Calculated properties

HSE06 gives a cadmium–indium defect pair (Cd_Ga–In_Ga) in wurtzite GaN (space group P6₃mc, hexagonal) (charge 0, spin 1/2, about Cs symmetry, nucleus: Ga with 4 N at 1.94 to 1.95 Å, 4.36 Å from the atom with the most spin, mean of 2 alike) (remark: the isotropic part lacks core polarization) a ⁶⁹Ga isotropic hyperfine coupling of -10.7 MHz and an axial hyperfine coupling constant b of ⁶⁹Ga (with A∥ = a + 2b) of 0.72 MHz.